post-perovskite CaIrO3 (130) surface | r²SCAN | work function φ 3.76 eV
ordered Ga0.5Al0.5O (0001) surface [No. 166] | r²SCAN | work function φ 4.24 eV
Fe4 Ir1 (231) surface [No. 87] | r²SCAN | work function φ 4.36 eV
Al4 Ru1 Si2 Tb2 (001) surface [No. 139] | r²SCAN | work function φ 2.91 eV